Simulation summary

Q: What does DFT (LDA) give for In on the Sn site in tetragonal GaMg9Sn2 in P4/mmm (site fraction 1/8)?
A: The density of states within about 0.4 eV of the Fermi level is 0.387 states/eV per atom.

Task: estimate the DFT-PBEsol result for Pd12CuSn3 in P4/mmm.
Answer: density of states within about 0.4 eV of the Fermi level 0.709 states/eV per atom

Task: estimate the DFT-r2SCAN result for Fe on the Nb site in hexagonal NbS in P-6m2 (doped with 5.56% iron).
Answer: density of states within about 0.4 eV of the Fermi level 0.540 states/eV per atom

Q: What does r2SCAN+SOC give for Ga on the Ge site in tetragonal As3GeIr4La2 in P-4m2 (site fraction 1/4)?
A: The density of states within about 0.4 eV of the Fermi level is 0.511 states/eV per atom.

Q: What does GFN1-xTB (tight binding) give for trigonal NbS2Se2W in P3m1?
A: The density of states within about 0.4 eV of the Fermi level is 0.585 states/eV per atom.

Q: What does r2SCAN+D3(BJ) give for a neutral Se vacancy (site 3 of 5) in Nb2W2S3Se5 in Pm (24-atom cell)?
A: The density of states within about 0.4 eV of the Fermi level is 0.385 states/eV per atom.

Task: estimate the DFT-r2SCAN result for neutral Sc on the Ag site in tetragonal AgAu2Mg2Sc2Zn in P-4m2 (32-atom host supercell).
Answer: density of states within about 0.4 eV of the Fermi level 0.531 states/eV per atom

Task: estimate the WC result for tetragonal Cr2NiS4 in I41/amd (remark: doubtful).
Answer: density of states within about 0.4 eV of the Fermi level 0.492 states/eV per atom, spin polarisation near the Fermi level 61.15 % and largest spin moment on one atom 2.463 μB
When Cr2NiS4 (monoclinic, C2/m) is measured, the ordered moment is 2 μB (for Cr, neutron diffraction).

Q: What does r2SCAN+D3(BJ)-ATM give for Zn on the Al site (site 3 of 3) in tetragonal Al8RhY2 in P4/mmm (doped with 3.12% zinc)?
A: The density of states within about 0.4 eV of the Fermi level is 0.273 states/eV per atom.

Q: What does DFT-PBEsol give for Al substituting for Ga (4-fold site) in SrFeGa4 in Pmma (1 in 16)?
A: The density of states within about 0.4 eV of the Fermi level is 0.635 states/eV per atom, the spin polarisation near the Fermi level is -19.90 % and the largest spin moment on one atom is 0.552 μB.

Task: estimate the DFT-r2SCAN result for a neutral missing Rh atom in cubic La4Rh3 in I-43d (28-atom host supercell) (remark: doubtful: the average over energy may be far from the value at the Fermi level itself, and can even change the other way).
Answer: density of states within about 0.4 eV of the Fermi level 0.610 states/eV per atom

Task: estimate the HISS result for a neutral Zr vacancy in ScZrCoSi2 in C2/m (30-atom cell).
Answer: density of states within about 0.4 eV of the Fermi level 0.314 states/eV per atom

Task: estimate the HSE03 result for tetragonal Ag3Ba2Bi4Y in P-4m2.
Answer: density of states within about 0.4 eV of the Fermi level 0.368 states/eV per atom

Task: estimate the BEEF-vdW result for a neutral O interstitial in BaNi2Cu3 in Cmcm (24-atom cell).
Answer: density of states within about 0.4 eV of the Fermi level 0.701 states/eV per atom

Task: estimate the v2-sregTM result for tetragonal GeInPd4Pt in P4/mmm.
Answer: density of states within about 0.4 eV of the Fermi level 0.461 states/eV per atom

Task: estimate the rev-vdW-DF2 result for a neutral missing S atom (next to 1 Pt and 2 Sn) in monoclinic PtS8Sn2Ti in P2/m (24-atom host supercell).
Answer: density of states within about 0.4 eV of the Fermi level 0.226 states/eV per atom

Q: What does DFT (LDA) give for a neutral missing Mg atom in orthorhombic BiIn5Mg2 in Pbam (32-atom host supercell)?
A: The density of states within about 0.4 eV of the Fermi level is 0.447 states/eV per atom.

Q: What does r2SCAN+SOC give for Y4AuAl3 in P4/mmm?
A: The density of states within about 0.4 eV of the Fermi level is 0.522 states/eV per atom.

Q: What does BLYP give for O on the N site in hexagonal Ba3FeN3 in P63/m (site fraction 1/12)?
A: The density of states within about 0.4 eV of the Fermi level is 0.370 states/eV per atom, the spin polarisation near the Fermi level is 3.35 %, the net spin moment of the cell is 0.699 μB and the largest spin moment on one atom is 1.454 μB.

Q: What does DFT-HSE06 give for tetragonal Mo10NbTaW4 in P4/mmm?
A: The density of states within about 0.4 eV of the Fermi level is 0.372 states/eV per atom and the energy of mixing from NbW2Mo5 and TaW2Mo5 in the I4/mmm structure is -0.146 meV/atom.

Q: What does r2SCAN+rVV10 give for the neutral O interstitial in monoclinic La3Ru2Zn9 in C2/m (28-atom host supercell)?
A: The density of states within about 0.4 eV of the Fermi level is 0.535 states/eV per atom.

Q: What does DFT-r2SCAN give for Fe on the W site in hexagonal CW (site fraction 1/18) (remark: doubtful: the average over energy may be far from the value at the Fermi level itself, and can even change the other way)?
A: The density of states within about 0.4 eV of the Fermi level is 0.152 states/eV per atom.

Q: What does OFR2 give for monoclinic Mo3S2Te6W in Pm?
A: The density of states within about 0.4 eV of the Fermi level is 0.335 states/eV per atom.

Q: What does DFT-r2SCAN give for monoclinic Co6ScTi5 in C2/m?
A: The density of states within about 0.4 eV of the Fermi level is 0.534 states/eV per atom, the spin polarisation near the Fermi level is 60.77 % and the largest spin moment on one atom is 1.382 μB.